DFT results

- O/TiN(111) (1 ML in bulk-continuation N sites, 1/3 of the O present as OH), N atom (in C6H18HfN3; bonded to 2 C and Hf; one of 3 alike) of the adsorbed product of the step O-H* + Hf(NMe2)4 → O-Hf(NMe2)3* + HNMe2, coverage 1.08 × 10¹⁴ cm⁻²: r2SCAN on r2SCAN+rVV10 geometries (remark: an idealized termination; the product may have lower forms; the hole is probably overscreened in this small cell) final-state partial charge on N from Bader analysis, including the charge of the core hole -1.19 e, ΔN_Bader of the adsorbate (core-hole state minus ground state, overestimates charge transfer) 0.34